Compound; Symmetry; System; Functional; Calculated G0W0 bandgap mismatch relative to a target of 0.8 eV [eV]
SbTeI; C2/m; -; derived from G0W0 from r2SCAN; 0.59
alpha-germanium telluride; R3m, rhombohedral; start: r²SCAN; derived from G0W0 from r2SCAN; 0.04
TeSe2; C2; start: r²SCAN; derived from G0W0 from r2SCAN; 0.09